Computed values

Compound & Symmetry & Theory & Result \\
\hline
Sr2Pd4CuP3 & #115 & r²SCAN & absorption cross section per particle volume (C_abs/V) for a small sphere immersed in water, 400 to 700 nm 26 μm²/μm³; absorption cross section per particle volume (C_abs/V) for a small sphere immersed in water, 700 to 1350 nm 9.4 μm²/μm³ \\
Sc2TiPd5 & #55 & r²SCAN & formation energy per atom -0.8 eV atom⁻¹ \\